Computed values

Compound	Space group	System	Functional	Remark	Formation energy [eV per atom]
tetragonal ordered In0.2Al0.8P0.2Sb0.8	I-4	-	r2SCAN+D3(BJ)	doubtful: it includes the strain energy of another functional's geometry	-0.3
trigonal AlAsSiS	P3m1	two-dimensional (2D) nanosheet, 1 layer	LDA	doubtful: it includes the strain energy of another functional's geometry	-0.5